Computed values

ZrSnPt$_3$Se$_{10}$ [P3m1] was studied in rVV10, where its heat of formation equals -0.53 eV per atom.
Within PBEsol, ScZr$_3$ [P$\bar{6}$m2] is found to have a heat of formation of -0.01 eV per atom.
Within r²SCAN, YPd$_2$Al$_3$ [P6/mmm] is found to have a heat of formation of -0.91 eV per atom.
Within r2SCAN+rVV10, SrBeSbH [P3m1] is found to have a heat of formation of -0.74 eV per atom.
In$_3$Ga [Pm$\bar{3}$m] was studied in PET-OMat-S (machine-learned potential), where its heat of formation equals 0.01 eV per atom.
Within LDA, La4Ni3O8 [I4/mmm] (remark: doubtful: it includes the strain energy of another functional's geometry) is found to have a heat of formation of -2.78 eV per atom.
Within HSE06, half-Heusler HfPtGe (remark: doubtful: it includes the strain energy of another functional's geometry) is found to have a heat of formation of -1.15 eV per atom.
MgGeSb$_2$ [I$\bar{4}$2d] was studied in rev-vdW-DF2 (remark: doubtful: it includes the strain energy of another functional's geometry), where its heat of formation equals -0.06 eV per atom.
V$_2$ZnN [P6$_3$/mmc] was studied in WC (remark: doubtful: it includes the strain energy of another functional's geometry), where its heat of formation equals -0.88 eV per atom.
Within SCAN+rVV10, HgSc4As4Se [R3m] is found to have a heat of formation of -0.88 eV per atom.
ZrNbSiC [P6$_3$mc] was studied in PBEsol, where its heat of formation equals -0.75 eV per atom.
Within PBEsol, TiVB$_4$ [P6/mmm] is found to have a heat of formation of -0.96 eV per atom.
Hf$_3$TiC$_2$N$_2$ [Cmmm] was studied in LAK (remark: doubtful: it includes the strain energy of another functional's geometry), where its heat of formation equals -1.47 eV per atom.
Within PET-MAD-S 1.6 (machine-learned potential), InB$_3$As$_2$Sb$_2$ [R3m] is found to have a heat of formation of 0.20 eV per atom.
Within rSCAN, HfTiMoPt [P4mm] (remark: doubtful: it includes the strain energy of another functional's geometry) is found to have a heat of formation of -0.66 eV per atom.
HfGa$_2$ [P6/mmm] was studied in r²SCAN, where its heat of formation equals -0.38 eV per atom.
Within r²SCAN, Y$_3$PdAg$_2$ [P4/mmm] is found to have a heat of formation of -0.53 eV per atom.
Y4Hf3ZrBi4 [C2/m] was studied in optB86b-vdW (remark: doubtful: it includes the strain energy of another functional's geometry), where its heat of formation equals -0.53 eV per atom.
Within PBEsol, ScNiCoIn [F$\bar{4}$3m] is found to have a heat of formation of -0.35 eV per atom.
Within LDA, SrCaCdI$_6$ [P312] is found to have a heat of formation of -1.63 eV per atom.
MnIrCoGe [F$\bar{4}$3m] was studied in LDA, where its heat of formation equals -0.12 eV per atom.
SnGe$_4$C [P3m1] was studied in PET-OMAD-S (machine-learned potential), where its heat of formation equals 0.50 eV per atom.
Rb$_3$PTe$_4$ [I$\bar{4}$3m] was studied in SevenNet-l3i5 (machine-learned potential), where its heat of formation equals -0.63 eV per atom.
Within N12, Al$_4$BSb$_5$ [Imm2] (remark: doubtful: it includes the strain energy of another functional's geometry) is found to have a heat of formation of 0.13 eV per atom.
orthorhombic ZnSiN2 [Pna21] was studied in r2SCAN+D3(BJ)-ATM (remark: doubtful: it includes the strain energy of another functional's geometry), where its heat of formation equals -1.00 eV per atom.
Within LDA, PbSn$_3$Se$_2$S$_2$ [Cmmm] is found to have a heat of formation of -0.50 eV per atom.
Within MS0, BaAl$_2$Se$_4$ [Cccm] (remark: doubtful: it includes the strain energy of another functional's geometry) is found to have a heat of formation of -1.46 eV per atom.
MgGe2O5 [Cmcm] was studied in r²SCAN, where its heat of formation equals -2.06 eV per atom.
AuCuSb [F$\bar{4}$3m] was studied in PBEsol, where its heat of formation equals 0.05 eV per atom.
Ga$_4$TeS$_3$Se$_2$ [Cm] was studied in PBEsol, where its heat of formation equals -0.56 eV per atom.
KNa$_2$CaH$_5$ [Immm] was studied in PET-OMat-S (machine-learned potential), where its heat of formation equals -0.25 eV per atom.
Zr3VC2N2 [P-6m2] was studied in rev-vdW-DF2, where its heat of formation equals -1.28 eV per atom.